DFT results

bromine atom adsorbed on an amorphous HfO2 film surface with 6.7 × 10¹⁴ OH/cm², 0.84/nm² coverage by r2SCAN+rVV10 (remark: the gap nearly closes, so it's sensitive to the cell and method; one small patch, and a learned potential made the glass) => min. d(Br–Hf), adsorbate Br to surface Hf 2.76 angstrom